First-principles data

a (0 0 1)-oriented NiTbSi₂ surface (No. 63) (without spin polarization) was studied in DFT (r2SCAN), where its vacuum work function equals 4.13 eV.
IrTaGe (No. 216) (gap: HSE06, wavelength: 365, period: 100, width: 30, height: 150) was studied in an index that was given by hand (remark: with an index that was given by hand), where its polarization extinction ratio (PER) of the wire grid at 365 nm equals 47.1 dB, its wire-grid polarizer transmittance at 365 nm equals 60 %, its 365 nm refractive index (RI) of the film equals 3.91 and its thin-film extinction coefficient (k) at λ = 365 nm equals 3.21.
Within DFT (r2SCAN), GeF₃ (No. 221) is found to have a root-mean-square Fermi speed ⟨v_F²⟩^(1/2) of 8.31 10⁵ m/s, an unscreened plasma frequency along a of 4.11 eV, a b-axis plasma energy ħω_p of 4.11 eV and a ħω_p,c of 4.11 eV.
Within the Boltzmann equation for a metal (r2SCAN, scaled by Ziman's formula, with PBEsol's spin-orbit correction), Ta2Nb4GaAl3 (Amm2) (spin-orbit: if heavy) is found to have a phonon-limited resistivity at 77 K from the Ziman formula (r2SCAN, including any spin-orbit correction) of 2.68 micro-ohm cm.
Pd₄BiLa₃O₁₀ (No. 6) was studied in r2SCAN with the gap of HSE06, with independent particles, where its thin-film extinction coefficient (k) at λ = 193 nm equals 1.17 and its 193 nm refractive index (RI) of the film equals 2.39.
NH4Na2Tl3Be2InAlF14 (P1) was studied in hybrid DFT (HSE06), where its calculated Eg equals 4.88 eV.
BeTaBO5 (P21/c) was studied in hybrid DFT (HSE06), where its ΔHf equals -2.63 eV/atom.
Within HSE06 with spin-orbit coupling where it matters, at 300 K, CdGaAsS (Pmm2) (carriers: holes) is found to have a density of states effective mass of holes calculated with the HSE06 hybrid functional of 0.71 m_e.
LaP (No. 194) was studied in DFT (r2SCAN), where its D_calc equals 4.97 g/cm³ and its cohesive energy (E_coh) equals 5.37 eV/atom. Measurements on LaP (Fm-3m) find a density of 5.157 g/cm³ (X-ray) and a cohesive energy of 1050 kJ/mol (heats of formation).
Within DFT (r2SCAN), GaSiCN (P3m1) (temperature: 300) is found to have a lattice thermal conductivity along the c axis at room temperature (BTE, r2SCAN) of 172.82 W/m-K.
Within DFT (r2SCAN), Bi2Zr2O7 (P212121) is found to have a magnetization M of 0.00 μ_B/atom.
GaSrAsTe (No. 36) was studied in DFT (r2SCAN) (remark: without LO-TO splitting), where its maximum zone-center phonon frequency (no LO-TO splitting) equals 229 1/cm.
Within hybrid DFT (HSE06), W₂HfO₈ (No. 12) is found to have a ΔHf of -2.53 eV/atom.
GeSi₄C₅ (No. 44) was studied in DFT (r2SCAN), where its shear elastic modulus equals 194 GPa and its Young modulus equals 450 GPa.
Within r2SCAN+rVV10, SnGeSb₂Te₂ (No. 156) is found to have a ΔHf of -0.09 eV/atom.
Within r2SCAN+rVV10, Ga₂Sr₈O (No. 12) (remark: the magnetic order is undecided) is found to have a magnetization M of 0.01 μ_B/atom.
GaIn₁₅Zn₄O₄N₁₆ (No. 1) was studied in Meep, on r2SCAN+rVV10 with the gap of HSE06, where its polarization extinction ratio (PER) of the wire grid at 193 nm equals 53.5 dB and its wire-grid polarizer transmittance at 193 nm equals 27 %.
Within r2SCAN+U, NiMg₂O₃ (No. 12) is found to have a maximum local magnetic moment of 1.69 μ_B, a Js of 0.00 T and a FM stabilisation energy against the most favourable competing order of -2 meV per magnetic atom.
Within r2SCAN with independent particles and HSE06's gap, at 589 nm, KCu2ScB2S6 (P-3) (gap: HSE06, wavelength: 589, thickness: 500) is found to have a sub-direct-gap refractive index n(589 nm) of 2.43 and an optical birefringence at λ = 589 nm (provided ħω is below the direct bandgap) of 0.514.
In₂KCsSb₈ (No. 3) was studied in r2SCAN+rVV10, where its calculated Eg equals 1.28 eV.
In₄CoCu₁₁S₁₆ (No. 115) was studied in r2SCAN+rVV10, from the Fermi surface, where its mean intraband plasma frequency equals 2.65 eV.
InBr3 (P-3) (temperature: 300) was studied in Boltzmann equation in PET-MAD, on a structure that the potential relaxed and DFT didn't, where its ratio of coherences' conductivity κC to total lattice thermal conductivity at room temperature (Boltzmann equation, machine-learned force field) equals 42.61 %, its fractional four-phonon scattering rate Γ4/Γ_tot of heat-carrying phonons at room temperature from the Boltzmann transport equation (BTE) using an ML interatomic potential equals 8.5 %, its phonon mean free path at which the normalized cumulative κL reaches 0.5 (BTE with an MLFF, T = 300 K) equals 19.2 nm, its aa component of the lattice thermal conductivity tensor at room temperature (phonon Boltzmann equation, ML interatomic potential) equals 0.62 W/m-K, its κ_lat along the b axis at room temperature from the phonon Boltzmann equation with a machine-learned potential equals 0.62 W/m-K and its phonon thermal conductivity along the c axis at room temperature from the BTE with an ML potential equals 0.74 W/m-K.
PbHgSc (No. 216) was studied in DFT (r2SCAN), where its magnetization M equals 0.00 μ_B/atom.
AlGaCdSiAs₄ (No. 82) was studied in r2SCANh (remark: without LO-TO splitting), where its maximum zone-center phonon frequency (no LO-TO splitting) equals 392 1/cm.